First-principles data

At the perturbation theory (r2SCAN) level, Ga2Te2S in Cc shows an electronic permittivity, as AMSET was given it of 7.8.
According to perturbation theory (r2SCAN), Li5BiS4 (lithium bismuth sulfide) in Immm, #71 has an electronic permittivity, as AMSET was given it of 5.4.
At the perturbation theory (r2SCAN) level, Mg7SiN6 in Ibam, #72 shows an electronic permittivity, as AMSET was given it of 4.8.
At the perturbation theory (r2SCAN) level, CeOBr2 in P63/mmc, #194 shows an electronic permittivity, as AMSET was given it of 7.0.